Calculated properties

formula	symmetry	system	theory	remark	E − E(most stable terrace site) [eV]
TiN	Fm-3m	adsorbed atomic Cu on the (100) surface, unreconstructed, with the step along [010], on the vicinal (501) surface with terraces 10.5 Å wide, one Cu per 8.4 Å of step, with Cu in the terrace's middle, bonded to 2 Ti of the terrace	PBEsol	not checked against measurements	0.03
NiAl (nickel monoaluminide)	#221	Cl adatom on the (110) surface, bulk-terminated stepped (5 4 -1) surface with steps along [1-11] and 10.5 Å wide terraces, Cl adsorbed at the terrace centre at one atom per 9.9 Å of step, bonded to 1 Ni and 2 Al of the terrace	PBEsol	not checked against measurements	0.05
Ir (iridium)	#225	C adatom on the (111) surface, non-reconstructed (332) vicinal, 12.5 Å terraces between close-packed type-B steps with triangular microfacets, C binding to 1 Ir on the step edge, 1 in the terrace and 2 at the step bottom, C–C spacing 8.1 Å along the step	r2SCAN+rVV10 on rescaled PBEsol geometries	not checked against measurements	-0.13
Mo (molybdenum)	#229	P adatom on the (110) surface, unreconstructed vicinal (5 4 -1), [1-11] step edges, 11.5 Å wide terraces, linear coverage of one P per 8.1 Å of step, step site with Mo neighbours 2 foot, 1 terrace, 1 edge	r2SCAN+rVV10 on rescaled PBEsol geometries	not checked against measurements	-0.32
RuAl (ruthenium aluminide)	#221	H adatom on the (110) surface, unreconstructed vicinal (5 4 -1), [1-11] step edges, 10.9 Å wide terraces, linear coverage of one H per 10.3 Å of step, step site with 1 foot Ru and 1 edge Ru neighbours	PBEsol	not checked against measurements	0.14